Calculated properties

## supported W4 cluster on SiO$_{2}$(101) in the α-cristobalite phase (NH$_{2}$ density 4.9 nm⁻²)
r2SCAN+rVV10 results
remark: the surface is metastable, as it has a lower form; this method missed its lab check; reactions weren't searched for, so a lower one may exist
energy of a form that breaks surface bonds, relative to the lowest intact form: -0.83 eV

## Co_6 on unpassivated Si(100) p(2×2) (buckled-dimer reconstruction)
r2SCAN+rVV10 results
remark: this method missed its lab check; reactions weren't searched for, so a lower one may exist
energy of a form that breaks surface bonds, relative to the lowest intact form: -1.31 eV

## a 6-atom Ta cluster on TiN(111), with a full layer of O in the places of the next N
r2SCAN+rVV10 results
remark: an idealized termination; this method missed its lab check; reactions weren't searched for, so a lower one may exist
energy of a form that breaks surface bonds, relative to the lowest intact form: -2.52 eV

## Ti_2 cluster on monolayer MoS$_{2}$
r2SCAN+rVV10 results
remark: this method missed its lab check; reactions weren't searched for, so a lower one may exist
energy of a form that breaks surface bonds, relative to the lowest intact form: -2.65 eV